Simulation summary

* Br4NiTl2 (No. 123): PBEsol (remark: doubtful: the gap is so narrow that the bands may be inverted) electron band mass 0.80 mₑ